DFT results

crystal  case  theory  remark  result
elementary step BN(C(CH₃)(NCH₃))(CH₃)* → B* + Me-amd* over Ru(0001)  Me-amd: N,N'-dimethylacetamidinate  harmonic transition-state theory on r2SCAN+rVV10//rev-vdW-DF2  the same calculation in rev-vdW-DF2 missed its lab check on barriers  log10(k_f/s⁻¹) at 200 °C 1.3; log10(k_f/s⁻¹) at 300 °C 3.3; log10(k_f/s⁻¹) at 400 °C 4.7; log10(k_rev/s⁻¹) at 300 °C, per site at unit coverages 7.3
SiH₂N(CH₃)₂* → N(CH₃)₂* + SiH₂* on the Sc/Si-terminated ScSi(010) surface (lattice parameters c < a < b)  -  harmonic transition-state theory on optB88-vdW//rev-vdW-DF2  the same calculation in rev-vdW-DF2 missed its lab check on barriers; the program warned about an electronic state; no saddle, as the path falls straight to the products  log10(k_f/s⁻¹) at 200 °C 10.6; log10(k_f/s⁻¹) at 300 °C 11.0; log10(k_f/s⁻¹) at 400 °C 11.2; log10(k_rev/s⁻¹) at 300 °C, per site at unit coverages 8.9
reaction MoHCp2* → MoH(Cp)* + (Cp)* on Mo(321)  -  harmonic transition-state theory on optB88-vdW//rev-vdW-DF2  the same calculation in rev-vdW-DF2 missed its lab check on barriers  log10(k_f/s⁻¹) at 200 °C 10.9; log10(k_f/s⁻¹) at 300 °C 11.2; log10(k_f/s⁻¹) at 400 °C 11.5; log10(k_rev/s⁻¹) at 300 °C, per site at unit coverages 5.3
SiCl₃N(CH₃)₂* → N(CH₃)₂* + SiCl₃* on Si-terminated tetragonal WSi₂(112)  -  harmonic transition-state theory on r2SCAN+rVV10//rev-vdW-DF2  the same calculation in rev-vdW-DF2 missed its lab check on barriers; only an estimate, as no saddle converged  log10(k_f/s⁻¹) at 200 °C -1.6; log10(k_f/s⁻¹) at 300 °C 1.0; log10(k_f/s⁻¹) at 400 °C 2.8; log10(k_rev/s⁻¹) at 300 °C, per site at unit coverages -9.1; base-10 logarithm of the reactive sticking coefficient at 300 °C -8.7
loss of one H atom from adsorbed CH₂CHCH to the Cu(111) surface, leaving CHCHCH* and H*  -  harmonic transition-state theory on RPBE//rev-vdW-DF2  -  log10(k_f/s⁻¹) at 200 °C 2.5; log10(k_f/s⁻¹) at 300 °C 4.4; log10(k_f/s⁻¹) at 400 °C 5.7; log10(k_rev/s⁻¹) at 300 °C, per site at unit coverages 8.1
HCl* → Cl* + H* on Al/Rh-terminated RhAl(110)  -  harmonic transition-state theory on r2SCAN+rVV10//rev-vdW-DF2  the same calculation in rev-vdW-DF2 missed its lab check on barriers  log10(k_f/s⁻¹) at 200 °C 13.0; log10(k_f/s⁻¹) at 300 °C 12.8; log10(k_f/s⁻¹) at 400 °C 12.7; log10(k_rev/s⁻¹) at 300 °C, per site at unit coverages -1.1; base-10 logarithm of the reactive sticking coefficient at 300 °C 0.0
the reaction CH3CHCH3* → CH3CCH3* + H* on Si-terminated C49-TiSi2(021) (axes a < c < b)  -  harmonic transition-state theory on RPBE//rev-vdW-DF2  the saddle has no imaginary mode on a rigid slab  log10(k_f/s⁻¹) at 200 °C 1.3; log10(k_f/s⁻¹) at 300 °C 3.3; log10(k_f/s⁻¹) at 400 °C 4.7; log10(k_rev/s⁻¹) at 300 °C, per site at unit coverages 8.9
reaction Al(CH3)3Cl* + TiCpCl2* → Ti(CH3)CpCl2* + Al(CH3)2Cl* on Al-terminated Al3Ti(110)  -  harmonic transition-state theory on rev-vdW-DF2  this method missed its lab check on barriers; only an estimate, as no saddle converged  log10 of the forward rate constant in site⁻¹ s⁻¹ at 200 °C and unit coverages -2.1; log10 of the forward rate constant in site⁻¹ s⁻¹ at 300 °C and unit coverages 0.8; log10 of the forward rate constant in site⁻¹ s⁻¹ at 400 °C and unit coverages 2.8
SiBrCl* → SiCl* + Br* on Si-terminated HfSi(210) (b < c < a)  -  harmonic transition-state theory on r2SCAN+rVV10//rev-vdW-DF2  the same calculation in rev-vdW-DF2 missed its lab check on barriers  log10(k_f/s⁻¹) at 200 °C 11.1; log10(k_f/s⁻¹) at 300 °C 11.4; log10(k_f/s⁻¹) at 400 °C 11.6; log10(k_rev/s⁻¹) at 300 °C, per site at unit coverages 9.2
the reaction CH3CHC(O)CHCHCHCH* + O* → CH2CHC(O)CHCHCHCH* + OH* on Ni(111)  -  harmonic transition-state theory on r2SCAN+rVV10//rev-vdW-DF2  the same calculation in rev-vdW-DF2 missed its lab check on barriers; close to its periodic image, so may depend on the cell's size  log10 of the forward rate constant in site⁻¹ s⁻¹ at 200 °C and unit coverages 1.9; log10 of the forward rate constant in site⁻¹ s⁻¹ at 300 °C and unit coverages 3.8; log10 of the forward rate constant in site⁻¹ s⁻¹ at 400 °C and unit coverages 5.2; log10(k_rev/s⁻¹) at 300 °C, per site at unit coverages 1.7
*Co(CH₂CHCH₂) → *Co(CH₂CHCH) + *H on CoSi₂(111) (Si-terminated)  -  harmonic transition-state theory on optB88-vdW//rev-vdW-DF2  the same calculation in rev-vdW-DF2 missed its lab check on barriers  log10(k_f/s⁻¹) at 200 °C -0.5; log10(k_f/s⁻¹) at 300 °C 1.7; log10(k_f/s⁻¹) at 400 °C 3.2; log10(k_rev/s⁻¹) at 300 °C, per site at unit coverages 5.7
the reaction NH3* → NH2* + H* on Rh(211)  -  harmonic transition-state theory on RPBE//rev-vdW-DF2  -  log10(k_f/s⁻¹) at 200 °C 3.1; log10(k_f/s⁻¹) at 300 °C 4.6; log10(k_f/s⁻¹) at 400 °C 5.7; log10(k_rev/s⁻¹) at 300 °C, per site at unit coverages 2.5; base-10 logarithm of the reactive sticking coefficient at 300 °C -4.7
reaction cyclo[CH2CH2CH2CH2CH2CH]* → cyclo[CH2CH2CH2CH2CHCH]* + H* on Al-terminated γ-TiAl(110)  -  harmonic transition-state theory on rev-vdW-DF2  this method missed its lab check on barriers  log10(k_f/s⁻¹) at 200 °C 3.6; log10(k_f/s⁻¹) at 300 °C 5.3; log10(k_f/s⁻¹) at 400 °C 6.5; log10(k_rev/s⁻¹) at 300 °C, per site at unit coverages 2.2
reaction SiH2OC(CH3)(CHC(CH3)(O))* → acac* + SiH2* on Ni/Si-terminated NiSi(010) (axes b < a < c)  acac: acetylacetonate  harmonic transition-state theory on r2SCAN+rVV10//rev-vdW-DF2  the same calculation in rev-vdW-DF2 missed its lab check on barriers  log10(k_f/s⁻¹) at 200 °C 11.6; log10(k_f/s⁻¹) at 300 °C 11.8; log10(k_f/s⁻¹) at 400 °C 12.0; log10(k_rev/s⁻¹) at 300 °C, per site at unit coverages 5.9
reaction TaH3(Cp)* → TaH2(Cp)* + H* on N-terminated ε-TaN(10-11)  -  harmonic transition-state theory on rev-vdW-DF2  this method missed its lab check on barriers  log10(k_f/s⁻¹) at 200 °C 7.9; log10(k_f/s⁻¹) at 300 °C 8.9; log10(k_f/s⁻¹) at 400 °C 9.6; log10(k_rev/s⁻¹) at 300 °C, per site at unit coverages 4.4
the reaction cyclo[CCCHCHCHCH]* → CCHCHCHCHC* on Ir(111)  -  harmonic transition-state theory on r2SCAN+rVV10//rev-vdW-DF2  the same calculation in rev-vdW-DF2 missed its lab check on barriers  log10(k_f/s⁻¹) at 200 °C 2.9; log10(k_f/s⁻¹) at 300 °C 4.7; log10(k_f/s⁻¹) at 400 °C 6.1; log10 k_r (s⁻¹) for the reverse reaction at 300 °C -1.9
*MoOBr₂ → *MoBr₂ + *O on Mo₅Si₃(110) (Si-terminated)  -  harmonic transition-state theory on rev-vdW-DF2  this method missed its lab check on barriers; the saddle has no imaginary mode on a rigid slab; the barrier may be too low, as DFT didn't follow the whole path  log10(k_f/s⁻¹) at 200 °C 11.3; log10(k_f/s⁻¹) at 300 °C 11.6; log10(k_f/s⁻¹) at 400 °C 11.9; log10(k_rev/s⁻¹) at 300 °C, per site at unit coverages 5.3
AlH(CH₃)₂F* → Al(CH₃)₂F* + H* on Al/Ir-terminated IrAl(110)  -  harmonic transition-state theory on rev-vdW-DF2  this method missed its lab check on barriers; a bond is so stretched that an adsorbate may be little more than its pieces  log10(k_f/s⁻¹) at 200 °C 12.3; log10(k_f/s⁻¹) at 300 °C 12.5; log10(k_f/s⁻¹) at 400 °C 12.6
the reaction Cu(dmap)2* → Cu(dmap)* + dmap* on Al-terminated θ-CuAl2(001) precovered with 1.6 dmap per nm²  1.83 nm² cell, dmap: 1-dimethylamino-2-propoxide  harmonic transition-state theory on r2SCAN+rVV10//rev-vdW-DF2  the same calculation in rev-vdW-DF2 missed its lab check on clean surfaces' barriers; the layer rearranges into a higher form than its reference, and a lower one may exist; the surface itself rearranges; the barrier may be far too high, as the top wasn't joined to the reactant; no saddle, as the path falls straight to the products; may be too fast, as any rise to the separated fragments isn't counted  log10(k_f/s⁻¹) at 200 °C 3.2; log10(k_f/s⁻¹) at 300 °C 4.7; log10(k_f/s⁻¹) at 400 °C 5.8
dissociation of adsorbed SiFI₃ into adsorbed SiI₃ and an adsorbed F atom on Si-terminated MnP-type RhSi(011) (axes b < a < c)  -  harmonic transition-state theory on RPBE//rev-vdW-DF2  the path may rise further; only an estimate, as no saddle converged; a reactant or product has no intact minimum; further bonds break past the saddle; the reactant is unbound in this method, so this means little  log10(k_f/s⁻¹) at 200 °C 7.6; log10(k_f/s⁻¹) at 300 °C 8.5; log10(k_f/s⁻¹) at 400 °C 9.1
CH₃NHC* → CH₃NC* + H* step on the Ni-terminated δ-Ni₂Si(100) slab (axes b < a < c)  -  harmonic transition-state theory on rev-vdW-DF2  this method missed its lab check on barriers  log10(k_f/s⁻¹) at 200 °C 4.4; log10(k_f/s⁻¹) at 300 °C 6.1; log10(k_f/s⁻¹) at 400 °C 7.3; log10(k_rev/s⁻¹) at 300 °C, per site at unit coverages 1.6
the reaction ScCl3* → ScCl2* + Cl* on Al/Sc-terminated Al3Sc(111) precovered with 16.4 Al per nm²  1.16 nm² cell  harmonic transition-state theory on RPBE//rev-vdW-DF2  the surface itself rearranges; the barrier may be too high, as the path starts above the reactants' lowest state; the layer rearranges into a lower form than its reference; may be too fast, as any rise to the separated fragments isn't counted  log10(k_f/s⁻¹) at 200 °C 3.2; log10(k_f/s⁻¹) at 300 °C 4.9; log10(k_f/s⁻¹) at 400 °C 6.1
reaction SiH2Cl* → SiH2* + Cl* on Si-terminated ZrSi2(021) (axes c < a < b)  -  harmonic transition-state theory on r2SCAN+rVV10//rev-vdW-DF2  the same calculation in rev-vdW-DF2 missed its lab check on barriers; the barrier may be too low, as DFT didn't follow the whole path  log10(k_f/s⁻¹) at 200 °C 8.6; log10(k_f/s⁻¹) at 300 °C 9.2; log10(k_f/s⁻¹) at 400 °C 9.6; log10(k_rev/s⁻¹) at 300 °C, per site at unit coverages 3.4
reaction Ti(HBr)N* → TiN* + HBr* on N/Ti-terminated TiN(100)  -  harmonic transition-state theory on RPBE//rev-vdW-DF2  freeing the products takes more than this barrier; only an estimate, as no saddle converged; a reactant or product has no intact minimum  log10(k_f/s⁻¹) at 200 °C 9.0; log10(k_f/s⁻¹) at 300 °C 9.6; log10(k_f/s⁻¹) at 400 °C 10.1
the reaction Al(C2H5)3Cl* → Al(C2H5)3* + Cl* on Al-terminated Al3Ta(110)  -  harmonic transition-state theory on r2SCAN+rVV10//rev-vdW-DF2  the same calculation in rev-vdW-DF2 missed its lab check on barriers; the barrier may be too low, as DFT didn't follow the whole path  log10(k_f/s⁻¹) at 200 °C 7.3; log10(k_f/s⁻¹) at 300 °C 8.4; log10(k_f/s⁻¹) at 400 °C 9.1; log10(k_rev/s⁻¹) at 300 °C, per site at unit coverages 5.8
the reaction MoNF4* → MoF4* + N* on Mo/N-terminated β-Mo2N(001)  -  harmonic transition-state theory on r2SCAN+rVV10//rev-vdW-DF2  the same calculation in rev-vdW-DF2 missed its lab check on barriers; may include the slab's own magnetism  log10(k_f/s⁻¹) at 200 °C -1.6; log10(k_f/s⁻¹) at 300 °C 1.0; log10(k_f/s⁻¹) at 400 °C 2.9; log10(k_rev/s⁻¹) at 300 °C, per site at unit coverages -3.6
SiClOC(CH₃)(CHC(CH₃)(O))* → SiOC(CH₃)(CHC(CH₃)(O))* + Cl* on the Si-terminated PtSi(011) surface (b < a < c)  -  harmonic transition-state theory on r2SCAN+rVV10//rev-vdW-DF2  the same calculation in rev-vdW-DF2 missed its lab check on barriers  log10(k_f/s⁻¹) at 200 °C 6.7; log10(k_f/s⁻¹) at 300 °C 7.7; log10(k_f/s⁻¹) at 400 °C 8.4; log10(k_rev/s⁻¹) at 300 °C, per site at unit coverages 8.1
*CH₂CHC → *CHCHC + *H on TaSi₂(101̄2) (Si-terminated)  -  harmonic transition-state theory on RPBE//rev-vdW-DF2  the surface itself rearranges  log10(k_f/s⁻¹) at 200 °C 6.8; log10(k_f/s⁻¹) at 300 °C 7.8; log10(k_f/s⁻¹) at 400 °C 8.6; log10(k_rev/s⁻¹) at 300 °C, per site at unit coverages 4.6
reaction of adsorbed MoOCl₄ with adsorbed Si to form adsorbed MoOCl₃ and adsorbed SiCl on the Si-terminated (112) surface of MoSi₂ in the tetragonal structure  -  harmonic transition-state theory on rev-vdW-DF2  this method missed its lab check on barriers; the surface itself rearranges  log10 of the forward rate constant in site⁻¹ s⁻¹ at 200 °C and unit coverages 5.6; log10 of the forward rate constant in site⁻¹ s⁻¹ at 300 °C and unit coverages 6.8; log10 of the forward rate constant in site⁻¹ s⁻¹ at 400 °C and unit coverages 7.7; log10(k_rev/s⁻¹) at 300 °C, per site at unit coverages 0.4
C₂H₄* + O* → CH₂CH* + OH* step on the (110) surface of W  -  harmonic transition-state theory on optB88-vdW//rev-vdW-DF2  the same calculation in rev-vdW-DF2 missed its lab check on barriers  log10 of the forward rate constant in site⁻¹ s⁻¹ at 200 °C and unit coverages -1.5; log10 of the forward rate constant in site⁻¹ s⁻¹ at 300 °C and unit coverages 1.1; log10 of the forward rate constant in site⁻¹ s⁻¹ at 400 °C and unit coverages 3.0; log10(k_rev/s⁻¹) at 300 °C, per site at unit coverages 6.7
SiHOH* → OH* + SiH* step on ruthenium/silicon-terminated CsCl-type RuSi(110)  -  harmonic transition-state theory on RPBE//rev-vdW-DF2  -  log10(k_f/s⁻¹) at 200 °C -0.7; log10(k_f/s⁻¹) at 300 °C 1.6; log10(k_f/s⁻¹) at 400 °C 3.2; log10(k_rev/s⁻¹) at 300 °C, per site at unit coverages 8.7
CH₃NH₂* → CH₂NH₂* + H* on Si-terminated TiSi(210) (b < c < a)  -  harmonic transition-state theory on RPBE//rev-vdW-DF2  -  log10(k_f/s⁻¹) at 200 °C -1.4; log10(k_f/s⁻¹) at 300 °C 0.9; log10(k_f/s⁻¹) at 400 °C 2.6; log10(k_rev/s⁻¹) at 300 °C, per site at unit coverages 9.2; base-10 logarithm of the reactive sticking coefficient at 300 °C -9.3